ωB97M-V//ωB97X-D3(BJ) run on gaseous Ta(NtBu)Br⁻, anion of: bromo(tert-butylimido)tantalum finished: ground state multiplicity M = 2
RPBE run on Si [Fd-3m], in shear on (001) along [100], other stresses relaxed (remark: past the first instability in r2SCAN) finished: true shear stress at a shear strain of 24.5% = 12.9 GPa, true shear stress at a shear strain of 26.2% = 12.8 GPa, true shear stress at a shear strain of 28% = 12.2 GPa
ωB97M-V//ωB97X-D3(BJ) run on gas-phase dissociative ionization e⁻ + SiMe3(iPr) → SiMe2(iPr) + CH3⁺ + 2 e⁻ (remark: not checked against measurements) finished: thermochemical reaction threshold ΔE(0 K) = 13.77 eV
r2SCAN+rVV10 run on substrate-free film comprising 5 (111) cation planes of the cubic HfO2 crystal (P-43m), 44 Å² surface cell, 2 O swapped for NH on each of the top and bottom faces (remark: not checked against measurements; the film left that phase as it relaxed, and what it became depends on the search; sensitive to the arrangement of H) finished: average bond length d_avg in cation layer 1 counted from the side where the vacuum level is higher = 2.125 Å, average bond length d_avg in cation layer 2 counted from the side where the vacuum level is higher = 2.123 Å, average bond length d_avg in cation layer 3 counted from the side where the vacuum level is higher = 2.119 Å, average bond length d_avg in cation layer 4 counted from the side where the vacuum level is higher = 2.118 Å, average bond length d_avg in cation layer 5 counted from the side where the vacuum level is higher = 2.133 Å
ωB97M-V//ωB97X-D3(BJ) run on the gas-phase dissociation SiCl2(OEt)⁺ → SiCl(OEt)⁺ + Cl (remark: not checked against measurements) finished: ΔE_diss(0 K) = 4.55 eV
HSE06-D3(BJ)//r2SCAN+rVV10 run on amorphous SiO2 surface bearing 1.4 free OH groups per square nanometer, etch step (*O)3SiF + HF(g) + H2O(g) → (*O)2SiF2 + *OH + H2O(g) (HF breaking the Si-O back bond, with H2O as the proton's relay), fourfold-coordinated Si, initially 1.58 Å from F and 1.62/1.64/1.66 Å from its O neighbors, 1.66 Å bond dissociates, 1.45 nm² simulation cell (remark: not checked against measurements; a lower adsorbed state, with the proton already passed, may exist; one patch of a glass that a learned potential made; one site of one small amorphous model; the surface is metastable, as it has a lower form) finished: E_coads (both molecules before reaction, negative when bound) = -1.04 eV
r2SCAN ΔSCF on r2SCAN+rVV10 geometries run on clean C54-TiSi2(001), F atom (in F3S; bonded to S; F-S 1.59 Å; one of 2 alike) of reacted SF6 (split into F3S (on Si) and 3 × F (on Ti)), coverage 0.64 × 10¹⁴ cm⁻² (remark: its lab check passed, but had no case like this; the thin slab distorts; the surface is metastable, as it has a lower form; other products may be lower) finished: binding energy Eb of the fluorine 1s level with respect to the Fermi energy after calibration to one experimental line = 686.38 eV
CCSD(T)//ωB97X-D3(BJ) run on gas-phase dissociative ionization e⁻ + SiH3Et → SiH2Et⁺ + H + 2 e⁻ (remark: not checked against measurements) finished: thermochemical reaction threshold ΔE(0 K) = 11.02 eV